- MoMnGaC (P-3m1): DFT-r2SCAN elastic stiffness coefficient c<sub>13</sub> 141.2 GPa, elastic stiffness coefficient c<sub>33</sub> 291.6 GPa, elastic stiffness coefficient c<sub>44</sub> 120.7 GPa, largest single-site spin moment (m<sub>max</sub>) 2.476 μ_B, Hill-averaged Poisson ratio 0.257, isotropic aggregate V<sub>P</sub> 6.203 km s⁻¹
- NiAs-type ScTe (P6<sub>3</sub>/mmc), biaxial ε<sub>∥</sub> = -1.5%, (10-10) plane: vdW-DF3-opt1 (remark: doubtful) Fermi velocity averaged over the Fermi surface 3.017 10⁵ m/s
- SrSbVO<sub>5</sub> (P-1): DFT-HSE06 lattice parameter a 5.882 Å, lattice parameter b 7.090 Å, unit-cell edge length c 7.312 Å, D<sub>calc</sub> 4.351 g/cm3, mean NN distance 1.875 Å, shortest center-to-vertex distance in the V coordination polyhedron 1.656 Å
- SnNi<sub>4</sub>S<sub>4</sub> (I-42m): DFT-PBEsol ΔE<sub>f</sub> -0.15 eV per atom
- Ce<sub>2</sub>N<sub>2</sub>Cl<sub>5</sub> (Cmmm), P = 2 GPa: DFT-r2SCAN longest Ce bond length in the first coordination shell 2.006 Å, dilatation ΔV/V -6.275 %
- ScV2B6 (P6/mmm), P6/mmm order with 42% unlike pairs: AM05 V/N 8.3 Å3/atom
- VCrB<sub>2</sub> (Amm2): PET-OMat-S (machine-learned potential) ΔE<sub>f</sub> -0.70 eV per atom
- BaYCrNiO5 (P4mm): DFT-r2SCAN D<sub>calc</sub> 6.090 g/cm3, mean NN distance 2.047 Å, lattice parameter a 3.823 Å, unit-cell edge length c 7.778 Å, average distance from the Cr site to its 5 nearest neighbors 1.931 Å